Calculated properties

crystal; symmetry; case; functional; remark; result
the reaction AlBrI* → AlBr* + I* on Al-terminated D023-ZrAl3(110); -; -; rev-vdW-DF2; -; "Al-I bond length in the transition state (breaking bond) 3.06 Å; magnitude of the TS imaginary frequency with the slab atoms held fixed 30 cm^-1; net Bader charge of the adsorbate at the transition state -0.78 e; E_ZPE(TS) − E_ZPE(IS) -0.01 eV"
SiC; F-43m; As on Si's site at the C core of the 90° Shockley partial, Burgers vector 1/6⟨112⟩, line along ⟨110⟩, glide plane (111), core structure: glide set, with the double-period reconstruction, one defect per 12.3 Å of line; r²SCAN; -; "nearest-neighbour distance of As in the bulk, charge state +1 1.93 Å; Löwdin atomic charge on As in the bulk (q = +1) 1.17 e"
an O vacancy near the interface of amorphous HfO2 on monolayer WSe2; -; 5.2 Å into the amorphous HfO2 from interface 1, at a site bonded to 4 Hf; HISS; "one site in one model; a metastable level in HSE06; the same calculation in HSE06 missed its lab check"; CTL (+1/0) referenced to the VBM of single-layer WSe2 1.26 eV
clean rutile TiO2(110) slab; -; ordered monolayer of the thiol C6H5F9S (R-SH → RS* + H*, R = 1H,1H,2H,2H-perfluorohexyl, H* on a surface anion), 3.49 molecules per nm², 2 per cell; rev-vdW-DF2; "sensitive to the slab's thickness; protons moved, so the layer isn't quite the equation's product"; "count of tail torsion angles in the gauche state 1 per cell; mean number of surface anchoring bonds 1 per molecule; mean molecule–substrate sulfur–titanium bond distance 2.59 Å"
(V_O + Cl) complex near the SiO2/Si0.75Ge0.25(001) interface with Si0.75Ge0.25 coherently strained to Si; -; 0.3 Å into the Si0.75Ge0.25 from interface 1; r²SCAN; "one site in one model; not checked against measurements"; "Cl binding energy at fixed charge state q = 0 (free-atom reference, positive = bound) 2.38 eV; binding energy of Cl in the p-type limit (E_F at the Si0.75Ge0.25 VBM, free-atom reference, positive if bound) 3.00 eV; binding energy relative to an isolated Cl atom with the Fermi level at midgap of Si0.75Ge0.25 (positive = bound) 2.71 eV; Cl removal energy referenced to the free atom at E_F = E_v + E_g of Si0.75Ge0.25 (positive if bound) 2.44 eV"
interstitial H in amorphous In-Sn-Zn oxide (In:Sn:Zn = 4:1:1); -; charge -1, as a hydroxyl whose O is bonded to In at 2.17 Å, Sn at 2.33 Å, In at 2.33 Å, with the next O 1.78 Å from H; r²SCAN; "a learned potential made the glass; this method's wavenumbers just missed their lab check"; "O-H stretching frequency in the harmonic approximation 3450 cm^-1; O-H bond length 0.977 Å; q_Bader(H) 0.59 e"
Nb on Mo's site beside F on S's site in free-standing monolayer 2H-MoS2; -; -; HSE; not checked against measurements; binding energy E_b (neutral defects, energy released on pairing) 1.74 eV
hexagonal GaN; -; Cd_Ga–S_N, charge +1, spin 1/2, about C1 symmetry, nucleus: Ga with 4 N at 1.93 to 1.95 Å, 1.95 Å from the atom with the most spin, the higher in isotropic coupling's size of 2 such; HSE; the isotropic part lacks core polarization; "⁶⁹Ga isotropic hyperfine coupling -95.1 MHz; b(⁶⁹Ga) (axial hf term, A∥ = a + 2b) 2.02 MHz"
BN; F-43m, No. 216; point defect N_B, charge -1, spin 1/2, about Cs symmetry, nucleus: B with 4 N at 1.54 to 1.56 Å, 4.23 Å from the atom with the most spin, mean of 2 alike; HSE; in a test radical the isotropic part was over 25% off the all-electron value; "isotropic component of the boron-11 hyperfine interaction 3.17 MHz; ¹¹B anisotropic hyperfine constant b (A∥ = a + 2b) 0.96 MHz"
gaseous SiHCl2SCH3; -; -; ωB97X-D3(BJ); -; magnitude of the dipole moment 1.24 D
amorphous 10:1:1 indium-gallium-zinc oxide; -; "O atom (bonded to 3 In and 1 Ga; 3.02 Å from the defect) at an O vacancy holding two H (charge +2; as one H on metal and a hydroxyl; the missing O was bonded to 2 Ga and 1 Zn; nearest metals Ga at 1.8 Å, Zn at 1.9 Å, Ga at 2.8 Å, Ga at 3.2 Å and In at 3.5 Å)"; r²SCAN; "not checked against measurements; a learned potential made the glass; without the cell's charged background, about 0.2 eV higher per unit of positive charge; with the core hole its sign may differ"; "initial-state contribution to the O 1s binding energy shift from the average over O atoms in the defect-free film 0.25 eV; O 1s BE shift (initial state only, same atom, defective minus pristine) 0.12 eV"
gas-phase reaction ZrCl3(OiPr) → ZrCl3(OH) + propene; -; -; transition-state theory on r2SCAN-D4//PBE0-D3(BJ); not checked against measurements; log10(k∞/s⁻¹) at 400 °C -2.6
uncovered (100) face of copper; -; "O atom (in CO; bonded to C) of the adsorbed product of the step CoCp(CO)2 → Co(C5H5)(CO)* + CO*, coverage 0.99 per nm²"; r2SCAN ΔSCF on r2SCAN+rVV10 geometries; "not checked against measurements; the product may have lower forms"; "ΔE_B(O 1s) + Φ(adsorbate-free surface), relative to gaseous (C5H5)Co(CO)2, O bonded to C -3.29 eV; initial-state part of the O 1s shift (relative to O bonded to C in gaseous CoCp(CO)2, after adding the adsorbate-free surface's work function) 0.25 eV; final-state (screening) part of the O 1s shift (relative to O bonded to C in gaseous CoCp(CO)2, after adding the adsorbate-free surface's work function) -3.54 eV"
Mo3Al; Pm-3n, No. 223; unsupported Ø 0.74 nm nanowire with [111] axial orientation, made, 24 atoms per repeat, as Al6Mo18; r²SCAN; "magnetic here, unlike the bulk, perhaps spuriously; functionals differ widely on its moments; another spin state competes; another spin state is nearly tied, and may conduct very differently"; "max. site magnetic moment 0.31 μ_B; minimum atomic magnetic moment m_min (negative when opposite to the largest moment) -0.31 μ_B; net total of the atom-resolved magnetic moments (24-atom cell) 0.00 μ_B"
elementary step COH* → OH* + C* on the Al/Cu-terminated (101) surface of θ-CuAl2; -; -; harmonic transition-state theory on RPBE//rev-vdW-DF2; -; "log₁₀ of the forward rate constant k_f (s⁻¹) at 200 °C 11.9; log₁₀ of the forward rate constant k_f (s⁻¹) at 300 °C 12.2; log₁₀ of the forward rate constant k_f (s⁻¹) at 400 °C 12.3"
V interstitial in a-Si3N4; -; charge +1, Fermi level at mid-gap, mean over cells' lowest sites; HSE06 on r2SCAN geometries; "not checked against measurements; a learned potential made the glass; the guest binds to a flaw of the glass in some cells"; solution energy relative to a free vanadium atom -3.63 eV
breaking of the Si–N bond of SiF2-NH by a water molecule with the aid of H3PO4 in aqueous medium (silicon nitride modeled as the ring cluster SiF2NH(SiH2NH)2); -; 3 further explicit waters, etchant at 1 mol/L, associative path; ωB97M-V/SMD//B3LYP-D4; "this method missed its lab check; the vibrations don't confirm a saddle"; electronic energy of TS1 (Si–O bond formation) relative to the isolated reactants -30.6 kJ/mol
the gas-phase protolysis MoH(O)2Br + H2 → MoH2(O)2 + HBr; -; -; ωB97X-D3(BJ); -; "distance between the newly bonded Mo and H atoms in the first product 1.72 Å; Mayer bond order (MBO) of the newly formed Mo–H bond in the first product 0.94; Hirshfeld charge q(Mo) in the first product 0.86 e; H–Br internuclear separation for the new bond in the second-listed product 1.42 Å; Mayer bond order between the newly bonded H and Br atoms in the second product 0.99"
gas-phase reaction SiH(CH3)2(OH) + H2O → SiH(CH3)(OH)2 + CH4; -; -; PW6B95-D3(BJ)//ωB97X-D3(BJ); -; heat of reaction ΔH at 298 K -115.1 kJ/mol
GeTe; R3m, No. 160; polar rhombohedral structure, in compression along [2-1-10], other stresses relaxed; r²SCAN; "not checked against measurements; approximate; only a few wavevectors were tested"; "ideal strength (true stress, limited by phonon instability) 8.43 GPa; compressive strain (L_0 − L)/L_0 at the first loss of stability 12.9 %"
amorphous Ga-Zn mixed oxide with a molar Ga-to-Zn ratio of 2:1; -; defect-free, quenched sample 3; LAK ΔSCF on r2SCAN geometries; "such values missed their lab check; a learned potential made the glass"; "average O 1s − Ga 2p core-level binding energy difference minus that of crystalline β-Ga2O3 -0.07 eV; shift in mean XPS binding energy difference (O 1s − Zn 2p), referenced to crystalline ZnO -0.12 eV"
a free-standing (101) film of 8 cation layers cut from polar orthorhombic (Pca21) Hf0.5Zr0.5O2; -; polar axis c, Hf and Zr in alternate planes, with 1 × (O added as a peroxide) on each face per 37 Å² cell; r2SCAN+rVV10; "not checked against measurements; it may have no barrier to the lower form; only metastable"; "cation layer 1 effective coordination number (layers numbered from the +P face) 5.9; cation layer 2 effective coordination number (layers numbered from the +P face) 6.8; cation layer 3 effective coordination number (layers numbered from the +P face) 6.9; cation layer 4 effective coordination number (layers numbered from the +P face) 6.4; cation layer 5 effective coordination number (layers numbered from the +P face) 6.3; cation layer 6 effective coordination number (layers numbered from the +P face) 6.9"
alpha-quartz SiO2; P3221; Hg on Si's site, charge +1, spin 3/2, about C1 symmetry, nucleus: O with 1 Si at 1.69 Å and 1 Hg at 1.98 Å, 2.99 Å from the atom with the most spin; PBEsol on HSE06 geometries; "a lower, rearranged state exists; the ground state is unsure"; "isotropic ¹⁷O hyperfine constant A_iso -3.79 MHz; anisotropic ¹⁷O hyperfine coupling constant b (A∥ = a + 2b) -19.6 MHz; ¹⁷O quadrupole coupling constant -0.45 MHz; spin-up minus spin-down electron count in the atom's Voronoi cell 0.423 electrons"
the gas-phase ligand exchange Ni(CH2CHCH2)2 + Ga(CH3)3 → Ni(CH2CHCH2)(CH3) + Ga(CH2CHCH2)(CH3)2; -; -; ωB97X-D3(BJ); -; "d(Ni-C) for the reacting bond of reactant 1 1.97 Å; Mayer bond order of the reacting Ni-C bond in the first reactant 1.75; Ni Hirshfeld charge (first reactant) 0.10 e; internuclear distance of the reacting Ga–C bond in the second reactant 1.97 Å; Ga–C Mayer bond order in the second reactant (reacting bond) 1.03; gallium partial charge in reactant 2 (Hirshfeld scheme) 0.52 e"
Al3Sc; Pm-3m; randomly placed Ta atoms on Sc sites, 5.8 per 100 lattice sites, or 23% of the Sc sites; GGA-PBEsol; -; "shortest Ta–Ta distance 4.04 Å; closest Ta···Sc contact 3.97 Å; closest Ta···Al contact 2.78 Å; shortest Sc–Sc distance 4.00 Å; closest Sc···Al contact 2.84 Å; shortest Al–Al distance 2.77 Å"
the aqueous cleavage of the Si-N bond of Si(NHSiH3)3-NH2 (a cluster model of silicon nitride) by NH3; -; 3 further explicit waters, etchant at 1 mol/L, associative path; ωB97M-V/SMD//B3LYP-D4; this method missed its lab check; "Gibbs energy ΔG at 25 °C of the third intermediate (an adduct) referenced to infinitely separated reactants 60.2 kJ/mol; Gibbs free energy of the fourth transition state (Si-N bond cleavage) relative to the separated reactants at 25 °C 65.0 kJ/mol; ΔG_PC relative to isolated reactants (T = 25 °C) 8.9 kJ/mol"
the third transition state in the aqueous oxidation of the Si-As bond of SiH2(OH)-AsH2 (a cluster model of arsenic-doped silicon) by H2O2 with F⁻; -; "3 further explicit waters, etchant at 1 mol/L, its parts already together, multistep oxidation; at this point: As-O forms, O-O breaks and 2 H transfers"; B3LYP-D4/C-PCM; -; "interatomic distance r(Si-As) for the bond to the departing group 4.843 Å; imag. freq. (abs. value) 529 cm^-1"
aqueous cleavage of the Zn-O bond of Zn(OH)(H2O)2-OSn(OH)3 (a cluster model of an oxide of In, Ga, Zn or Sn, such as IGZO or ITO) by water; -; 3 further explicit waters, in pure water, hydrolysis; ωB97M-V/SMD//B3LYP-D4; "this method missed its lab check; the metal has fewer neighbors than in many solids, so may react far more easily than its film; the metal may hold too few waters; ωB97M-V's barriers on metals are below measured ones; forms with a further bridge, which can be much lower, were left out"; "gas-phase electronic contribution to the activation free energy at 25 °C 125.5 kJ/mol; continuum solvation contribution to the Gibbs energy of activation at 25 °C -82.7 kJ/mol; contribution of the zero-point energy change to the free energy of activation at 25 °C -8.1 kJ/mol; thermal enthalpy contribution to the Gibbs free energy of activation at 25 °C 1.3 kJ/mol; entropic barrier −TΔS‡ at 25 °C -3.2 kJ/mol"
V_O near the Al2O3/Si(001) interface; -; 1.0 Å into the amorphous Al2O3 from interface 2, the lower (001) face of Si against Al2O3, at a site bonded to 2 Al + 1 Si; HSE; "one site in one model; one charge is only metastable; a nearby site is lower; a lower state of another sort isn't counted; a lower structure may be missing; this method missed its lab check"; "trap energy E_T − E_V for the +2/0 transition, referenced to the Si valence band -0.39 eV; thermodynamic transition level (+2/0), energy below the conduction band minimum of Si 1.52 eV; trap energy E_T − E_V for the +2/0 transition, with respect to the a-Al2O3 valence band 2.96 eV; depth of the (+2/0) defect level below the conduction band edge of amorphous Al2O3 2.48 eV"
thermal ALD, film: Mo3Si, starting surface: Mo3Si(110), Si-terminated, pulse sequence: MoO2Cl2, SiH2Cl2; -; doses: 10 Pa for 2 s then 100 Pa for 10 s, with 5 s purges; a mean-field microkinetic model on optB88-vdW//rev-vdW-DF2 (worse than guessing on published processes); "this model missed its lab check; some by-products' volatility is assumed; saturation is unsure, as dense layers rebuild the surface; no growth of Mo3Si, with solid SiO2 favoured; that may be false, as this functional puts deposition too far uphill"; "net number of Si atoms deposited per unit area per cycle at 300 °C 0.00 atoms/nm²; net number of Si atoms deposited per unit area per cycle at 400 °C 0.049 atoms/nm²"
α-quartz GeO2; P3121; Y on Ge's site next to interstitial H, charge +1, spin 1/2, about C1 symmetry, nucleus: Y with 7 O at 2.01 to 3.03 Å, part of the defect, 3.03 Å from the atom with the most spin; HSE; "a lower, rearranged state exists; the isotropic part lacks core polarization"; "smallest-magnitude principal component of A(⁸⁹Y) 0.44 MHz; ⁸⁹Y hyperfine A-tensor eigenvalue of second-largest magnitude 0.64 MHz; largest-magnitude principal component of A(⁸⁹Y) 0.66 MHz"
monoclinic Ga2O3; -; Fe_Ga–Li_i, in its lowest form at each charge; HSE; not checked against measurements; "relaxation volume in charge state +1 with the Fermi level at the valence band maximum 7.4 Å³; relaxation volume in charge state +1 with the Fermi level at the conduction band minimum 14.8 Å³"